Calculated properties

We ran r²SCAN ΔSCF on r²SCAN+rVV10 geometries on a Cl atom (bonded to Al and 2 Ru of the surface) of reacted MoOCl4 (split into Cl3MoO (on Al and Ru) and Cl (on Al and Ru)) on bare RuAl(110) (coverage 1.00 per nm²) (remark: not checked against measurements; other products may be lower) and found that its core-level Cl 2p3/2 binding-energy shift (relative to Cl bonded to Mo in gaseous MoOCl4, after adding the adsorbate-free surface's work function) is -2.35 eV, its initial-state part of the Cl 2p3/2 shift (relative to Cl bonded to Mo in gaseous MoOCl4, after adding the adsorbate-free surface's work function) is 0.06 eV and its final-state (screening) part of the Cl 2p3/2 shift (relative to Cl bonded to Mo in gaseous MoOCl4, after adding the adsorbate-free surface's work function) is -2.41 eV.

We ran PBEsol ΔSCF on r²SCAN+rVV10 geometries on a Cl atom (bonded to Mo) of intact adsorbed MoCl5 on adsorbate-free W (110) facet (coverage 0.88 per nm²) (remark: not checked against measurements; may be in another magnetic state; at best metastable, as a reacted form is lower; a charge-transfer final state, so the main line may lie higher) and found that its core-level Cl 2p3/2 binding-energy shift (relative to Cl bonded to H in gaseous HCl, after adding the adsorbate-free surface's work function) is -5.38 eV.

When a Cl atom (in AlClHO; bonded to Al; accepting an H bond from O) of the adsorbed product of the step O-AlCl2* + H2O → O-AlCl(OH)* + HCl (earlier: AlCl3 monomer binds at O-H and loses Cl as HCl) on (0001)-oriented α-Al₂O₃ with its surface hydroxylated to 15.3 bridging OH per nm² (coverage 0.73 per nm²) is calculated with r²SCAN ΔSCF on r²SCAN+rVV10 geometries (remark: not checked against measurements; the product may have lower forms), the core-level Cl 2p3/2 binding-energy shift (relative to Cl bonded to Al in gaseous AlCl3) is -4.00 eV, the initial-state part of the Cl 2p3/2 shift (relative to Cl bonded to Al in gaseous AlCl3) is -2.94 eV and the final-state (screening) part of the Cl 2p3/2 shift (relative to Cl bonded to Al in gaseous AlCl3) is -1.06 eV.

We ran PBEsol ΔSCF on r²SCAN+rVV10 geometries on a Cl atom (bonded to Al; accepting an H bond from N) of intact adsorbed AlMe2Cl on (3NH₂ + NH₃)/AlN(0001) with one adsorbate on each top-layer Al (coverage 1.00 per nm²) (remark: not checked against measurements; the slab has an unscreened polarization field) and found that its core-level Cl 2p3/2 binding-energy shift (relative to Cl bonded to Al in gaseous AlMe2Cl) is -2.87 eV.

We ran r²SCAN ΔSCF on r²SCAN+rVV10 geometries on a Cl atom (in Cl4HOSi2; bonded to Si; one of 4 alike) of the adsorbed product of the step O-Si(SiCl3)Cl2* + H2O → O-Si(SiCl3)Cl(OH)* + HCl (earlier: Si2Cl6 binds at O-H and loses Cl as HCl; SiCl3 = trichlorosilyl) on α-cristobalite SiO2(101) with 4.9 single silanols per nm² (coverage 0.61 per nm²) (remark: not checked against measurements; the product may have lower forms) and found that its core-level Cl 2p3/2 binding-energy shift (relative to Cl bonded to Si in gaseous Si2Cl6) is -0.37 eV, its initial-state part of the Cl 2p3/2 shift (relative to Cl bonded to Si in gaseous Si2Cl6) is 0.05 eV and its final-state (screening) part of the Cl 2p3/2 shift (relative to Cl bonded to Si in gaseous Si2Cl6) is -0.42 eV.

When a Cl atom (bonded to Zr) of intact adsorbed ZrCl4 on (0001) face of beta-Si₃N₄ bearing 6.0 NH₂ and 6.0 NH species per square nanometre (coverage 0.67 per nm²) is calculated with PBEsol ΔSCF on r²SCAN+rVV10 geometries (remark: not checked against measurements; less sure, as electrons probably drifted into a level that the hole pulls down), the core-level Cl 2p3/2 binding-energy shift (relative to Cl bonded to Zr in gaseous ZrCl4) is -3.11 eV.

We ran r²SCAN ΔSCF on r²SCAN+rVV10 geometries on a Cl atom (in ClMoO2; bonded to Mo) of the adsorbed product of the step MoO2Cl2 → MoO2Cl* + Cl* on adsorbate-free Ir (111) facet (coverage 0.98 per nm²) (remark: not checked against measurements; the product may have lower forms) and found that its core-level Cl 2p3/2 binding-energy shift (relative to Cl bonded to Mo in gaseous MoO2Cl2, after adding the adsorbate-free surface's work function) is -2.54 eV, its initial-state part of the Cl 2p3/2 shift (relative to Cl bonded to Mo in gaseous MoO2Cl2, after adding the adsorbate-free surface's work function) is -0.21 eV and its final-state (screening) part of the Cl 2p3/2 shift (relative to Cl bonded to Mo in gaseous MoO2Cl2, after adding the adsorbate-free surface's work function) is -2.33 eV.

We ran HSE06 ΔSCF on r²SCAN+rVV10 geometries on a Cl atom (bonded to Ge of the surface) of reacted ClF3 (split into Cl (on Ge) and 3 × F (on Ge)) on clean Ge(100)-p(2×2) surface with asymmetric dimers (coverage 0.78 per nm²) (remark: not checked against measurements; other products may be lower) and found that its core-level Cl 2p3/2 binding-energy shift (relative to Cl bonded to 3 F in gaseous ClF3) is -10.12 eV.

We ran PBEsol ΔSCF on r²SCAN+rVV10 geometries on a Cl atom (in Cl4Mo; bonded to Mo, and to Ru of the surface; one of 3 alike) of reacted MoCl5 (split into Cl4Mo (on Ru) and Cl (on Ru)) on Ru(0001)-(2×2) with 0.25 ML of O in hcp sites (coverage 0.99 per nm²) (remark: not checked against measurements; other products may be lower) and found that its core-level Cl 2p3/2 binding-energy shift (relative to Cl bonded to H in gaseous HCl, after adding the adsorbate-free surface's work function) is -3.47 eV.

We ran r²SCAN ΔSCF on r²SCAN+rVV10 geometries on a Cl atom (bonded to Mo, and to 2 Ni of the surface) of intact adsorbed MoCl5 on bare NiSi(010), in the setting Pnma, whose b is the shortest axis (coverage 0.89 per nm²) (remark: not checked against measurements; the thin slab distorts; the surface is metastable, as it has a lower form; partly dissociated, with a bond stretched by over 18%; at best metastable, as a reacted form is lower) and found that its core-level Cl 2p3/2 binding-energy shift (relative to Cl bonded to H in gaseous HCl, after adding the adsorbate-free surface's work function) is -4.51 eV, its initial-state part of the Cl 2p3/2 shift (relative to Cl bonded to H in gaseous HCl, after adding the adsorbate-free surface's work function) is -0.09 eV and its final-state (screening) part of the Cl 2p3/2 shift (relative to Cl bonded to H in gaseous HCl, after adding the adsorbate-free surface's work function) is -4.42 eV.

When a Cl atom (in Cl3Hf; bonded to Hf, and to 2 Mo of the surface) of the adsorbed product of the step HfCl4 → HfCl3* + Cl* on Mo(110)-(2×1) with 0.5 ML of O in threefold hollow sites (coverage 0.89 per nm²) is calculated with PBEsol ΔSCF on r²SCAN+rVV10 geometries (remark: not checked against measurements; the product may have lower forms), the core-level Cl 2p3/2 binding-energy shift (relative to Cl bonded to Hf in gaseous HfCl4, after adding the adsorbate-free surface's work function) is -2.13 eV.

When a Cl atom (bonded to Si, and to Al of the surface; one of 2 alike) of intact adsorbed SiH2Cl2 on adsorbate-free Al (111) facet (coverage 0.91 per nm²) is calculated with PBEsol ΔSCF on r²SCAN+rVV10 geometries (remark: not checked against measurements; partly dissociated, with a bond stretched by over 18%; at best metastable, as a reacted form is lower), the core-level Cl 2p3/2 binding-energy shift (relative to Cl bonded to Si in gaseous SiH2Cl2, after adding the adsorbate-free surface's work function) is -3.45 eV.